Calculated properties

[DFT (r2SCAN)] Al-terminated CsCl-type NiAl(100) with one adsorbed Ru atom per cell, 131 Å² surface cell (remark: not checked against measurements): fraction of reflected electrons with conserved in-plane wavevector = 0.80, fraction of electrons undergoing interband reflection = 0.04
[DFT (r2SCAN)] bcc Mo(110) roughened by a half-monolayer strip of its own atoms between two straight steps, step spacing ≈ 12.9 Å, surface cell area 70 Å² (remark: not checked against measurements): fraction of reflected electrons with conserved in-plane wavevector = 0.42, fraction of electrons undergoing interband reflection = 0.21
[DFT (r2SCAN)] Al-terminated θ-CuAl2(110) under a thin melt-quenched Si3N4 layer, layer of 47 atoms per nm², mean of 2 samples, cut with its top layer 1.35 Å above the next (Al) layer, termination variant 1, 163 Å² surface cell (remark: not checked against measurements; a learned potential made the layer): fraction of reflected electrons with conserved in-plane wavevector = 0.34, fraction of electrons undergoing interband reflection = 0.43
[DFT (r2SCAN)] Al-terminated θ-CuAl2(110) with one adsorbed S atom per cell, cut with its top layer 1.35 Å above the next (Al) layer, termination variant 1, 163 Å² surface cell (remark: not checked against measurements): fraction of reflected electrons with conserved in-plane wavevector = 0.82, fraction of electrons undergoing interband reflection = 0.24